Simulation summary

Compound & Space group & Case & measured & Functional & Remark & Bulk modulus [GPa] \\
\hline
ScInN2 & P4/mmm & - & - & GGA-PBEsol & - & 194 \\
CoPtNi & #156 & - & - & MACE-MPA-0 (machine-learned potential) & - & 216 \\
B$_{3}$As$_{2}$Sb & #44 & constrained to the B$_{3}$P$_{2}$Sb lattice & - & PET-MAD-S 1.6 (machine-learned potential) & - & 195 \\
Mg$_{2}$SnSiN$_{4}$ & #40 & - & - & PET-OMat-S+D3(BJ) (machine-learned potential) & - & 146 \\
spinel Sn$_{3}$N$_{4}$ & #227 & - & bulk modulus = 149 GPa (γ, spinel, equation of state) & PET-OMat-S (machine-learned potential) & - & 154 \\
In$_{2}$Sc$_{3}$N$_{5}$ & #12 & - & - & MACE-MPA-0 (machine-learned potential) & - & 177 \\
B2 PdAl & #221 & - & - & r²SCAN & - & 173 \\
alpha-quartz GeO$_{2}$ & #152 & - & bulk modulus = 26.5 GPa (quartz structure, isothermal, fitted pressure derivative 16.8, static compression) & PET-OMat-S (machine-learned potential) & - & 38 \\
L12 Fe$_{3}$Ni & - & - & - & GGA-PBEsol & doubtful & 158 \\
InGaNSb & #160 & - & - & PET-OMat-S (machine-learned potential) & - & 59 \\
YHg & #221 & - & - & r²SCAN & - & 74 \\
HfRu & #221 & constrained to the HfCo lattice & - & GGA-PBEsol & - & 314 \\
Ta & #229 & - & bulk modulus = 200 GPa (300 K) & r²SCAN & - & 203 \\
InAl5Sb6 & Pmm2 & - & - & GGA-PBEsol & - & 52 \\
Ni$_{2}$AgIn$_{3}$ & #65 & - & - & PET-OMat-S (machine-learned potential) & - & 85 \\
rock-salt ScAs & #225 & - & - & GGA-PBEsol & - & 93 \\